Simulation summary

Ni3Pt5Al8 (Pm-3m)
functional: DFT-PBE
density ρ: 10.26 g/cc
decomposition energy ΔE_d (compound minus competing phases): 64 meV/atom
cohesive energy per atom: 5.17 eV/atom
DOS at the Fermi level: 0.37 per eV per atom

Sc₄OsBrCl₃ (P-1, triclinic)
functional: HSEsol
theoretical lowest direct bandgap: 1.39 eV
theoretical E_gap with SO coupling: 1.24 eV
density ρ: 4.69 g/cc
decomposition energy ΔE_d (compound minus competing phases): 5 meV/atom

Sr₂FeSbO₆ (C2/m, monoclinic)
functional: DFT (r2SCAN)
volume: 12.5 Å3/atom

MgIr5B3 (Imm2)
functional: DFT (r2SCAN)
magnetic moment per atom: 0.00 μB/atom